With r2SCAN+rVV10, we obtain for CaSb$_{3}$ [C2/m] an ε″ (interband, 0.5 eV) of 10, an ε″ (interband, 0.75 eV) of 12, an ε″ (interband, 1 eV) of 10, an ε″ (interband, 1.25 eV) of 17, an ε″ (interband, 1.5 eV) of 21 and an ε″ (interband, 2 eV) of 27.
Calculations on YGaSn$_{2}$ [P4/mmm] with r2SCAN meta-GGA yield an ε″ (interband, 0.5 eV) of 108, an ε″ (interband, 0.75 eV) of 93, an ε″ (interband, 1 eV) of 58, an ε″ (interband, 1.25 eV) of 48, an ε″ (interband, 1.5 eV) of 39 and an ε″ (interband, 2 eV) of 26.
With r2SCAN meta-GGA, we obtain for LaAuAsF [P4/nmm] an ε″ (interband, 3 eV) of 17 and an ε″ (interband, 5 eV) of 5.6.
With r2SCAN+U, we obtain for cubic perovskite SrFeO$_{3}$ an ε″ (interband, 0.5 eV) of 3.8, an ε″ (interband, 0.75 eV) of 4.5, an ε″ (interband, 1 eV) of 6.0, an ε″ (interband, 1.25 eV) of 7.6, an ε″ (interband, 1.5 eV) of 3.8 and an ε″ (interband, 2 eV) of 4.2.